Crystal, Space group, System, Theory, Energy of ordering from the cluster expansion of a machine-learned force field [meV per atom]
Y2Co15Cu2, R-3m, pair: Co Cu, "PET-OMATPES, in a cluster expansion on structures that the potential relaxed and DFT didn't", 2